Computed values

| formula | space group | system | method | result |
|---|---|---|---|---|
| Ba1 O6 Sr1 Ti1 Zr1 | F-43m | +3% strain applied along the [001] axis | HSE06 | theoretical minimum direct energy gap 3.767 eV |
| Ag1 Fe1 Sc2 | P4/mmm | - | PBEsol | theoretical bandgap 0.0 eV |